Computed values

compound  symmetry  method  remark  result  measured
rhombohedral Bi2Te3  -  GW (G0W0 from r2SCAN)  -  calculated minimum direct energy gap 0.88 eV; quasiparticle residue at the top of the valence band 0.76; Z_CBM 0.78  smallest direct gap = 0.18 eV
CeDy2S6Tl3  C2/m  hybrid DFT (HSE06)  4f levels left out  calculated minimum direct energy gap 2.48 eV  -
MgCrO(PO4)  C2/c  hybrid DFT (HSE06)  -  calculated minimum direct energy gap 4.09 eV  -
Cs3O8Ta  I-42m  hybrid DFT (HSE06)  -  calculated minimum direct energy gap 5.58 eV; calculated E_gap with SO coupling 5.41 eV; calculated SOC-corrected minimum direct gap 5.56 eV  -
CoIO6Sr  P312  hybrid DFT (HSE06)  -  calculated minimum direct energy gap 4.35 eV; calculated E_gap with SO coupling 4.15 eV; calculated SOC-corrected minimum direct gap 4.30 eV  -
Ca10O25V6  P-3  DFT (r2SCAN)  -  calculated minimum direct energy gap 2.84 eV  -
BCsN2Na2  I4/mmm  hybrid DFT (HSE06)  -  calculated minimum direct energy gap 3.74 eV; calculated E_gap with SO coupling 3.57 eV  -
C7H14Cl2O3  Pmn21  r2SCAN+rVV10  -  calculated minimum direct energy gap 5.45 eV  -